Task: estimate the DFT-PBEsol result for Ti5In (Amm2).
Answer: energy of formation -0.1 eV/atom